Calculated properties

r²SCAN+rVV10 gives planar-constrained hexagonal h-AlN with 8.33% of the cations replaced by Ca and 8.33% by Si (in-plane lattice fixed to that of wurtzite (0001) at +1% biaxial strain, one Al₄₀Ca₄Si₄N₄₈ special quasirandom structure) a cell volume per cation of 19.23 Å³, a c/a lattice parameter ratio of 1.391 and an average in-plane stress (positive = tensile, negative = compressive) of -26.3 GPa.
r²SCAN+rVV10 predicts that tetragonal (P42/nmc) ZrO2 with uncompensated vacancies on 1.56% of the O sites (clamped to the polar phase's (001) plane at +2% biaxial strain, in its own lowest orientation, Zr32O63 cell) (remark: the tetragonal cell is distorted, and is tetragonal only on average) has a cell volume per cation of 35.22 Å³ and an average in-plane stress (positive = tensile, negative = compressive) of 0.5 GPa.
r²SCAN+rVV10 gives polar orthorhombic (Pca21) Hf0.5Zr0.5O2 with La on 6.25% of the cation sites and compensating vacancies on 1.56% of the O sites ((001) film at -1% biaxial strain, one quasi-random Hf15Zr15La2O63 cell) a cell volume per cation of 33.71 Å³, an average polar distortion amplitude per anion, measured from the fluorite positions of 0.286 Å and an average in-plane stress (positive = tensile, negative = compressive) of -4.3 GPa.
r²SCAN+rVV10 predicts that wurtzite AlN with Y on 8.33% of the cation sites ((0001) film at +3% biaxial strain, one quasi-random Al44Y4N48 cell) has a cell volume per cation of 22.61 Å³, a c/a lattice parameter ratio of 1.505, an average internal parameter u of 0.3947 and an average in-plane stress (positive = tensile, negative = compressive) of 11.2 GPa.